DFT results

Ca3PtSn3Ge2 (space group P-62m) by r2SCAN => Drude plasma energy ħΩ_p 4.08 eV, rms band velocity at the Fermi level 6.49 ×10⁵ m/s, product of electrical resistivity ρ and carrier mean free path λ 20.7 ×10⁻¹⁶ Ω m², smallest principal plasma frequency 3.10 eV, maximum plasma frequency 4.48 eV, resistivity scaling figure of merit ρλ for the best axis 17.7 ×10⁻¹⁶ Ω m²
B2 AuCd by r2SCAN => Drude plasma energy ħΩ_p 9.14 eV, rms band velocity at the Fermi level 15.6 ×10⁵ m/s, product of electrical resistivity ρ and carrier mean free path λ 9.25 ×10⁻¹⁶ Ω m²
Ca3Hg2 (space group P4/mbm) by r2SCAN => Drude plasma energy ħΩ_p 4.01 eV, rms band velocity at the Fermi level 5.23 ×10⁵ m/s, product of electrical resistivity ρ and carrier mean free path λ 16.8 ×10⁻¹⁶ Ω m², smallest principal plasma frequency 3.80 eV, maximum plasma frequency 4.41 eV, resistivity scaling figure of merit ρλ for the best axis 14.7 ×10⁻¹⁶ Ω m²
LaNi4Sb2 (space group P42/mnm) by r2SCAN => Drude plasma energy ħΩ_p 2.92 eV, rms band velocity at the Fermi level 2.66 ×10⁵ m/s, product of electrical resistivity ρ and carrier mean free path λ 16.2 ×10⁻¹⁶ Ω m², smallest principal plasma frequency 2.77 eV, maximum plasma frequency 3.20 eV, resistivity scaling figure of merit ρλ for the best axis 14.4 ×10⁻¹⁶ Ω m²
EuZnSb2 (space group P4/nmm) by r²SCAN+rVV10 => Drude plasma energy ħΩ_p 2.22 eV, rms band velocity at the Fermi level 3.29 ×10⁵ m/s, product of electrical resistivity ρ and carrier mean free path λ 47.1 ×10⁻¹⁶ Ω m², smallest principal plasma frequency 0.56 eV, maximum plasma frequency 2.69 eV, resistivity scaling figure of merit ρλ for the best axis 33.1 ×10⁻¹⁶ Ω m²
Ac2Fe3CoSi4 (space group P-4m2) by r2SCAN => Drude plasma energy ħΩ_p 1.87 eV, rms band velocity at the Fermi level 2.14 ×10⁵ m/s, product of electrical resistivity ρ and carrier mean free path λ 32.6 ×10⁻¹⁶ Ω m², smallest principal plasma frequency 1.72 eV, maximum plasma frequency 2.12 eV, resistivity scaling figure of merit ρλ for the best axis 25.7 ×10⁻¹⁶ Ω m²
Sc2AlN (space group P63/mmc) by r2SCAN => Drude plasma energy ħΩ_p 4.16 eV, rms band velocity at the Fermi level 4.42 ×10⁵ m/s, product of electrical resistivity ρ and carrier mean free path λ 13.5 ×10⁻¹⁶ Ω m², smallest principal plasma frequency 2.02 eV, maximum plasma frequency 4.89 eV, resistivity scaling figure of merit ρλ for the best axis 9.90 ×10⁻¹⁶ Ω m²
Mg4Pd2Sn3 (space group C2/m) by r2SCAN => Drude plasma energy ħΩ_p 5.15 eV, rms band velocity at the Fermi level 7.67 ×10⁵ m/s, product of electrical resistivity ρ and carrier mean free path λ 15.1 ×10⁻¹⁶ Ω m², smallest principal plasma frequency 4.86 eV, maximum plasma frequency 5.46 eV, resistivity scaling figure of merit ρλ for the best axis 13.7 ×10⁻¹⁶ Ω m²
Ag7Al3 (space group C2/m) by r2SCAN => Drude plasma energy ħΩ_p 7.52 eV, rms band velocity at the Fermi level 11.6 ×10⁵ m/s, product of electrical resistivity ρ and carrier mean free path λ 10.5 ×10⁻¹⁶ Ω m², smallest principal plasma frequency 6.92 eV, maximum plasma frequency 7.84 eV, resistivity scaling figure of merit ρλ for the best axis 9.84 ×10⁻¹⁶ Ω m²
GdScGe (space group I4/mmm) by r2SCAN => Drude plasma energy ħΩ_p 2.22 eV, rms band velocity at the Fermi level 3.15 ×10⁵ m/s, product of electrical resistivity ρ and carrier mean free path λ 34.2 ×10⁻¹⁶ Ω m², smallest principal plasma frequency 1.50 eV, maximum plasma frequency 2.50 eV, resistivity scaling figure of merit ρλ for the best axis 27.1 ×10⁻¹⁶ Ω m²
Ba2Ga3Si (space group Fmmm) by r2SCAN => Drude plasma energy ħΩ_p 1.79 eV, rms band velocity at the Fermi level 2.90 ×10⁵ m/s, product of electrical resistivity ρ and carrier mean free path λ 48.5 ×10⁻¹⁶ Ω m², smallest principal plasma frequency 1.38 eV, maximum plasma frequency 2.04 eV, resistivity scaling figure of merit ρλ for the best axis 40.1 ×10⁻¹⁶ Ω m²
Na3CrTi2S6 (space group C2/m) by r2SCAN => Drude plasma energy ħΩ_p 1.48 eV, rms band velocity at the Fermi level 2.19 ×10⁵ m/s, product of electrical resistivity ρ and carrier mean free path λ 51.9 ×10⁻¹⁶ Ω m², smallest principal plasma frequency 0.46 eV, maximum plasma frequency 2.09 eV, resistivity scaling figure of merit ρλ for the best axis 26.7 ×10⁻¹⁶ Ω m²
TaFe4Ga (space group F-43m) by r2SCAN => Drude plasma energy ħΩ_p 2.67 eV, rms band velocity at the Fermi level 2.79 ×10⁵ m/s, product of electrical resistivity ρ and carrier mean free path λ 21.5 ×10⁻¹⁶ Ω m², spin polarization of the current 26 %
Zr2CuAl8 (space group P4/mmm) by r2SCAN => Drude plasma energy ħΩ_p 4.41 eV, rms band velocity at the Fermi level 5.84 ×10⁵ m/s, product of electrical resistivity ρ and carrier mean free path λ 15.7 ×10⁻¹⁶ Ω m², smallest principal plasma frequency 4.18 eV, maximum plasma frequency 4.53 eV, resistivity scaling figure of merit ρλ for the best axis 15.0 ×10⁻¹⁶ Ω m²
Ni4RhZn5 (space group P4/mmm) by r2SCAN => Drude plasma energy ħΩ_p 4.88 eV, rms band velocity at the Fermi level 5.47 ×10⁵ m/s, product of electrical resistivity ρ and carrier mean free path λ 12.2 ×10⁻¹⁶ Ω m², smallest principal plasma frequency 4.21 eV, maximum plasma frequency 5.18 eV, resistivity scaling figure of merit ρλ for the best axis 10.1 ×10⁻¹⁶ Ω m²
Y3Ir2Pd (space group P4/mmm) by r2SCAN => Drude plasma energy ħΩ_p 4.77 eV, rms band velocity at the Fermi level 6.86 ×10⁵ m/s, product of electrical resistivity ρ and carrier mean free path λ 16.3 ×10⁻¹⁶ Ω m², smallest principal plasma frequency 4.28 eV, maximum plasma frequency 5.63 eV, resistivity scaling figure of merit ρλ for the best axis 13.6 ×10⁻¹⁶ Ω m²
Ni3O2(BO3) (space group Pbam) by r²SCAN+U => Drude plasma energy ħΩ_p 0.79 eV, rms band velocity at the Fermi level 1.26 ×10⁵ m/s, product of electrical resistivity ρ and carrier mean free path λ 107 ×10⁻¹⁶ Ω m², smallest principal plasma frequency 0.51 eV, maximum plasma frequency 0.92 eV, resistivity scaling figure of merit ρλ for the best axis 83.1 ×10⁻¹⁶ Ω m²
CaPdNpSe3 (space group P21/m) by r2SCAN => Drude plasma energy ħΩ_p 1.48 eV, rms band velocity at the Fermi level 3.04 ×10⁵ m/s, product of electrical resistivity ρ and carrier mean free path λ 86.8 ×10⁻¹⁶ Ω m², smallest principal plasma frequency 0.30 eV, maximum plasma frequency 2.48 eV, resistivity scaling figure of merit ρλ for the best axis 33.5 ×10⁻¹⁶ Ω m²
Y8SiBi5 (space group I-4) by r²SCAN+rVV10 => Drude plasma energy ħΩ_p 1.55 eV, rms band velocity at the Fermi level 2.35 ×10⁵ m/s, product of electrical resistivity ρ and carrier mean free path λ 53.0 ×10⁻¹⁶ Ω m², smallest principal plasma frequency 1.42 eV, maximum plasma frequency 1.61 eV, resistivity scaling figure of merit ρλ for the best axis 50.2 ×10⁻¹⁶ Ω m²
Y5BTe2 (space group Pbam) by r²SCAN+rVV10 => Drude plasma energy ħΩ_p 1.80 eV, rms band velocity at the Fermi level 2.39 ×10⁵ m/s, product of electrical resistivity ρ and carrier mean free path λ 38.5 ×10⁻¹⁶ Ω m², smallest principal plasma frequency 1.55 eV, maximum plasma frequency 2.05 eV, resistivity scaling figure of merit ρλ for the best axis 29.6 ×10⁻¹⁶ Ω m²
Ti5Nb5Sn6 (space group Amm2) by r2SCAN => Drude plasma energy ħΩ_p 2.28 eV, rms band velocity at the Fermi level 2.66 ×10⁵ m/s, product of electrical resistivity ρ and carrier mean free path λ 27.4 ×10⁻¹⁶ Ω m², smallest principal plasma frequency 1.23 eV, maximum plasma frequency 3.51 eV, resistivity scaling figure of merit ρλ for the best axis 12.4 ×10⁻¹⁶ Ω m²
Cu14AuGa (space group Amm2) by r2SCAN => Drude plasma energy ħΩ_p 6.69 eV, rms band velocity at the Fermi level 8.42 ×10⁵ m/s, product of electrical resistivity ρ and carrier mean free path λ 9.85 ×10⁻¹⁶ Ω m², smallest principal plasma frequency 6.54 eV, maximum plasma frequency 6.90 eV, resistivity scaling figure of merit ρλ for the best axis 9.48 ×10⁻¹⁶ Ω m²
YCuSn (space group Pnma) by r2SCAN => Drude plasma energy ħΩ_p 2.25 eV, rms band velocity at the Fermi level 3.69 ×10⁵ m/s, product of electrical resistivity ρ and carrier mean free path λ 38.6 ×10⁻¹⁶ Ω m², smallest principal plasma frequency 1.70 eV, maximum plasma frequency 2.60 eV, resistivity scaling figure of merit ρλ for the best axis 30.8 ×10⁻¹⁶ Ω m²
Sr2CuZn3Sn4 (space group P-4m2) by r2SCAN => Drude plasma energy ħΩ_p 4.27 eV, rms band velocity at the Fermi level 7.53 ×10⁵ m/s, product of electrical resistivity ρ and carrier mean free path λ 22.2 ×10⁻¹⁶ Ω m², smallest principal plasma frequency 2.91 eV, maximum plasma frequency 4.81 eV, resistivity scaling figure of merit ρλ for the best axis 18.5 ×10⁻¹⁶ Ω m²